Computed values

Task: estimate the PBEsol result for a 180° domain wall on the (010) plane of Pca2_1 Hf0.5Zr0.5O2 (with the tetragonal pattern reversed and the polar layers shifted by half a cell, cations ordered in planes that alternate along a) (remark: not checked against measurements).
Answer: areal energy density of the domain wall 352.3 mJ/m² and polarisation jump ΔP across the wall, oxygen not leaving its cation tetrahedron 109.0 μC/cm2

Task: estimate the r2SCAN+rVV10 result for Zr-doped Pca21 HfO2, 75% of cation sites, with (010)-layered dopants occupying adjacent cation planes in sequence (zero stress, Zr24Hf8O64 supercell, homogeneous polarization switching via the tetragonal phase).
Answer: average displacement of the anions with respect to the cations 0.575 Å and Z* of an anion averaged over its travel -1.96 e

Task: estimate the optB88-vdW//r2SCAN+rVV10 result for the reaction C5H13O2Si* → C3H7* + C2H6O2Si* at a full inhibitor layer of trimethoxy(propyl)silane (bound by Si(nPr)(OMe)3 → SiC5H13O2* + CH3O*; 1.7 per nm²) on bare TiN(100) surface (1.78 nm² surface unit cell) (remark: r2SCAN+rVV10 missed its lab check on layers' densities and losses; the products may lie far above their lowest places).
Answer: reaction energy excluding product desorption 1.50 eV

Task: estimate the HSE06-D3//r2SCAN+rVV10 result for SiMe3(OH) adsorbed on Si(100)-(2×1), with one H on each dimer atom (molecularly adsorbed at 0.85 per nm²) (remark: not checked against measurements).
Answer: ΔE_ads (negative means binding) -0.48 eV

Q: What does r2SCAN give for an O atom (bonded to 2 In and 1 Zn at 1.98 to 2.12 Å) in low-density a-InGaZnO4 model with ρ = 4.75 g·cm⁻³ (melt-quench model no. 3, without defects) (remark: such values missed their lab check; a learned potential made the glass)?
A: The ¹⁷O quadrupolar coupling constant C_Q is -3.10 MHz and the electric field gradient asymmetry parameter is 0.87.

Task: estimate the harmonic transition-state theory on r2SCAN+rVV10//rev-vdW-DF2 result for the bond scission of adsorbed CHCHC(CHC)CHCH that gives CHCHC(CHC)CHC* and H* on cobalt (0001) (remark: the same calculation in rev-vdW-DF2 missed its lab check on barriers; its magnetic state may differ from rev-vdW-DF2's).
Answer: log10 of the rate constant of the forward reaction in s⁻¹ at 200 °C 7.0, log10 of the rate constant of the forward reaction in s⁻¹ at 300 °C 8.1, log10 of the rate constant of the forward reaction in s⁻¹ at 400 °C 8.9 and log10 of the reverse rate constant in s⁻¹ at 300 °C, per site at unit coverages 8.4

Q: What does PBEsol + Boltzmann transport with a constant mean free path give for YNiGe2 in Cmcm (r2SCAN structure, axes a < c < b) (remark: not checked against measurements)?
A: The orbital contribution to the transverse MR ratio (3-axis avg., B·λ = 100 T·nm) is 2.4 %, the orbital contribution to the transverse MR ratio (3-axis avg., B·λ = 1000 T·nm) is 50 %, the orbital magnetoresistance with field parallel to current (average of three axes, B times mean free path = 100 T nm) is 0.93 % and the orbital magnetoresistance with field parallel to current (average of three axes, B times mean free path = 1000 T nm) is 17 %.

Q: What does transition-state theory on HSE06-D3(BJ)//r2SCAN+rVV10 give for the reaction O-[C5H15N2Si]* + HfCl4 → O-HfCl3* + [C5H15N2Si]Cl at a full inhibitor layer of tris(dimethylamino)(methyl)silane (bound by SiMe(NMe2)3 + H* → SiC5H15N2* + C2H7N; 1.4 per nm²), less one molecule per cell, on amorphous SiO2 with 4.1 OH per nm² (1.45 nm² cell, gas at 10 Pa) (remark: not checked against measurements; one patch of a glass that a learned potential made; the slab has a lower form; with estimated vibrations)?
A: The log10 of the forward rate constant from the adsorbed state (s⁻¹) at 250 °C is -5.8.